Calculated properties

## In3Al2AsSb4 [C2], (100) surface, 5.0 Å film
PBEsol results
VBM depth below vacuum: 4.68 eV

## LaAuSn [F-43m], (110) surface, 4.9 Å film
HSE06 results
calculated bandgap energy: 0.62 eV

## La2Te3MoO12 [Pnma], Bi substituting for Te (6-fold site), 1 in 12
HSE06 results
calculated widest DOS gap near the Fermi level E_F: 3.175 eV
calculated energy gap between occupied and unoccupied states: 1.452 eV
net spin magnetization integrated over the cell: 1 Bohr magnetons
highest spin magnetic moment among all atomic sites: 0.360 Bohr magnetons

## CaPt4Al6 [P-6m2], neutral aluminum antisite on the platinum site (AlPt) (10-fold site), 66-site supercell
r²SCAN+SOC results
D(E) averaged from about 0.4 eV below to about 0.4 eV above E_F: 0.332 states/eV per atom

## ScPtIn2 [Cmcm]
HSE06 results
D(E) averaged from about 0.4 eV below to about 0.4 eV above E_F: 0.337 states/eV per atom

## Y5Si3 [P63/mcm], lanthanum substituting for yttrium (LaY) (8-fold site), 1 out of 20
HSE06 results
remark: doubtful: it includes the strain energy of another functional's geometry
substitutional energy: 0.52 eV

## Pd6AgBi [P4/mmm], neutral Bi vacancy, 32-atom cell, from the pure elements
r²SCAN+SOC results
remark: doubtful: it includes the strain energy of another functional's geometry
formation enthalpy: 2.63 eV

## cesium hexabromotungstate(IV) [Fm-3m], (111) slab, 12.2 Å thick film
mBEEF results
WF: 4.30 eV

## ordered Hf0.5Ti0.5Ge2(110) [C2/m], 11.8 Å thick film
HSEsol results
WF: 4.40 eV

## zirconium monogermanide(010) [Cmcm], 15.1 Å thick film
PBEsol results
surface energy γ: 1.65 J/m2

## La4PtSeS2 [P2/m], bromine substituting for sulfur (BrS) (site 1 of 2), 1 out of 8
HSE06 results
substitutional energy: 1.62 eV

## NbBSe [R-3m], atomically thin sheet, 1L nanosheet
r²SCAN+D3(BJ) results
average distance from each atom to its closest neighbor: 2.296 Å
geometric thickness (center to center of the outermost atoms): 6.681 Å
a-axis lattice constant: 3.243 Å

## AuCu5Sn6(11-20) [R-3], 10.8 Å thick film
EV93 results
WF: 3.89 eV

## Rh2Al5 [P63/mmc], Zn substituting for Rh (12-fold site), 1 in 8
r2SCAN results
a-axis lattice constant: 7.934 Å
lattice parameter c: 7.819 Å
average bond length at the dopant site (12 nearest neighbors): 2.730 Å
volume change per atom: 0.780 %

## PtPd4Ni4 [I4/mmm]
PET-OMat-S (machine-learned potential) results
remark: without LO-TO splitting
highest-frequency Γ mode without LO–TO splitting: 217 1/cm

## B2 PdAl [Pm-3m], cobalt substituting for aluminum (CoAl), 1 out of 16
HSEsol results
remark: doubtful
net spin magnetization integrated over the cell: 2.057 Bohr magnetons

## SrMg2CrN4 [Pmn21]
MS-PBEl results
harmonic mean of the directional hole effective masses: 1.770 m_0

## Nb4CrSi3(101) [I4/mcm], 4.4 Å thick film
PET-OMat-S (machine-learned potential) results
surface energy γ: 2.17 J/m2

## WC-type niobium mononitride, copper substituting for niobium (CuNb), 1 out of 18
r2SCAN results
D(E) averaged from about 0.4 eV below to about 0.4 eV above E_F: 0.171 states/eV per atom

## ordered Ta0.1875Nb0.8125 [Amm2], neutral niobium antisite on the tantalum site (NbTa) (next to 6 Nb and 2 Ta), 32-site supercell
vdW-DF3-opt2 results
D(E) averaged from about 0.4 eV below to about 0.4 eV above E_F: 1.444 states/eV per atom

## VCuZn6 [P4/mmm], neutral V-on-Zn antisite (next to 2 Cu, 2 V and 8 Zn), 32-atom cell
BEEF-vdW results
D(E) averaged from about 0.4 eV below to about 0.4 eV above E_F: 0.478 states/eV per atom

## BaRhB(101) [P4/nmm], 10.8 Å thick film
HSE06 results
calculated bandgap energy: 0.00 eV

## Ge2Si2C [Imm2], boron substituting for silicon (BSi) (site 1 of 4), 1 out of 20
r2SCAN results
substitutional energy: -0.48 eV

## WNbVCrC3 [Pm]
r2SCAN results
volume per atom: 10.6 Å^3/atom

## CuAlSeTe [I212121]
HSE06 results
calculated widest DOS gap near the Fermi level E_F: 1.835 eV
calculated energy gap between occupied and unoccupied states: 1.835 eV

## fct CoPt, bismuth substituting for cobalt (BiCo), 1 out of 16
HSE06 results
remark: doubtful: the cells may be in different spin or electronic states, so their differences needn't come from the stated change
D(E) averaged from about 0.4 eV below to about 0.4 eV above E_F: 0.335 states/eV per atom
electron spin polarization in an energy window around E_F: -32.57 %
net spin magnetization integrated over the cell: 36.88 Bohr magnetons
highest spin magnetic moment among all atomic sites: 2.424 Bohr magnetons

## La3PdGa3Ge2 [P-62m], (10-10) surface, 18.8 Å film
r2SCAN results
average distance from each atom to its closest neighbor: 2.792 Å
slab thickness between the outermost nuclei: 17.68 Å
min. internuclear distance: 2.595 Å

## InGa4Al(100) [C2/m], 13.5 Å thick film
mBEEF results
remark: doubtful: it includes the strain energy of another functional's geometry
surface energy γ: 0.48 J/m2

## HfTa3C2As2 [P3m1], lead substituting for arsenic (PbAs) (next to 3 Hf and 3 Ta), 1 out of 8
r²SCAN+SOC results
remark: doubtful: it includes the strain energy of another functional's geometry
substitutional energy: 2.68 eV

## β-molybdenum digermanide [I4/mmm], erbium substituting for molybdenum (ErMo), 1 out of 9
PBEsol results
a-axis lattice constant: 3.327 Å
lattice parameter c: 8.305 Å
average bond length at the dopant site (10 nearest neighbors): 2.800 Å
volume change per atom: 3.264 %

## Mg3Y2(110) [P4/mmm], 5.3 Å thick film
r2SCAN results
surface energy γ: 0.93 J/m2

## CoNi2Cu(100) [I4/mmm], 7.0 Å thick film
LDA results
surface energy γ: 2.99 J/m2